| crystal | system | functional | remark | result |
|---|---|---|---|---|
| free-standing (001) slab of polar orthorhombic (Pca21) HfO$_2$ with 6 cation layers | polar c axis, 1 HCl adsorbed on each surface per 26 Å² cell, surfaces labeled by the as-cut polarization | r2SCAN+rVV10 | not checked against measurements; the film left that phase as it relaxed, and what it became depends on the search; rough, as the bare film leaves this phase | adsorption energy per HCl relative to the bare film (negative if favorable) -2.220 eV |
| polar orthorhombic (Pca2_1) Hf$_{0.5}$Zr$_{0.5}$O$_2$, Gd on 3.12% of cation sites, Ga on 3.12% of cation sites, compensating O vacancies on 1.56% of O sites | relaxed lattice parameters and positions (zero stress), one Hf$_{15}$Zr$_{15}$GdGaO$_{63}$ SQS, no configurational averaging | PBEsol | not checked against measurements | K$_{VRH}$ 208 GPa; Hill average of the shear modulus, μ$_H$ 96 GPa |